At the DFT (r2SCAN) level, Pd2NiIn4 (R-3m, no. 166) shows a density of states within about 0.2 eV of the Fermi level of 0.471 states/eV per atom.
According to MACE-MPA-0 (machine-learned potential), Al2SiSe (R-3m, no. 166) has an elastic constant C44 of 41.81 GPa, a Poisson's ratio (Hill average) of 0.315, a longitudinal speed of sound in a polycrystal of 5.713 km/s, a transverse speed of sound in a polycrystal of 2.972 km/s and an elastic Debye temperature of 377.9 K.
According to DFT (r2SCAN), Al8N4P2SbAs (Cm, no. 8) (remark: doubtful: the result may have an error that comes from the set-up or the analysis) has a mean distance from the Al site to its first shell of neighbours of 2.108 Å.
At the optB88-vdW level, Y4SiGeTe2 (Imma, no. 74) (Imma configuration, 62% heteroatomic pairs) shows a calculated band gap of 0.00 eV.
According to DFT (PBEsol), MnFeRhGe (F-43m, no. 216) ((111) plane strained biaxially by -0.8%) has a density of states within about 0.2 eV of the Fermi level of 0.634 states/eV per atom, a mean Fermi velocity of 1.795 10⁵ m/s, a spin polarisation near the Fermi level of 89.32 %, a largest spin moment on one atom of 2.966 μB, a magnetocrystalline anisotropy (positive for an easy axis) of -0.009 meV/atom and a magnetocrystalline anisotropy per volume (positive for an easy axis) of -0.123 MJ/m³.
At the WC level, RbCrTeO6 (P312, no. 149) (at 5 GPa) shows a largest spin moment on one atom of 0.949 μB.
According to PET-MAD-S 1.6 (machine-learned potential), NaTaF6 (P4_2/mcm, no. 132) has a shear modulus (Hill average) of 4.30 GPa, a Young's modulus (Hill average) of 12.35 GPa, an elastic constant C11 of 56.71 GPa, an elastic constant C12 of 26.05 GPa, an elastic constant C13 of 19.98 GPa and an elastic constant C33 of 46.91 GPa.
According to DFT (r2SCAN), Ba2AsVN4 (P4mm, no. 99) has a density of 5.966 g/cm³, a mean distance to the nearest neighbour of 2.116 Å, a lattice constant a of 4.048 Å, a lattice constant c of 7.757 Å and a mean distance from the As site to its first shell of neighbours of 1.802 Å.
According to PBEsol+DMFT, Ni3Te2 (Cmcm, no. 63) has a largest lasting moment of a d shell in the paramagnet of 0.106 μB, a largest instantaneous moment of a d shell of 0.975 μB and a mass enhancement of the quasiparticles of 1.463.
According to BLYP, MgCd3Zn6S10 (Pm, no. 6) (remark: doubtful: it includes the strain energy of another functional's geometry) has a formation energy of -0.84 eV/atom.
According to PBEsol+DMFT, FeCu2Co2Pt4 (Cm, no. 8) has a largest lasting moment of a d shell in the paramagnet of 2.705 μB and a largest instantaneous moment of a d shell of 2.888 μB.
According to PBEsol+D3(BJ), GaAl3P3As (P3m1) has a volume of 20.6 Å³/atom.
According to PBEsol+SOC, C14H26PdO6 (P-1, no. 2) (remark: doubtful) has an electron effective mass of 5.41 m_e.
According to GW (G0W0 from r2SCAN), Sc2In3YN6 (P3m1, no. 156) has a calculated band gap of 2.31 eV.
According to SCAN, MgHg3Se3Te (Pmm2, no. 25) has a volume of 24.1 Å³/atom.
At the PET-OMat-S (machine-learned potential) level, USbTe (I4/mmm, no. 139) shows an elastic constant C44 of 31.32 GPa, a Poisson's ratio (Hill average) of 0.289, a longitudinal speed of sound in a polycrystal of 3.208 km/s, a transverse speed of sound in a polycrystal of 1.748 km/s and an elastic Debye temperature of 190.8 K.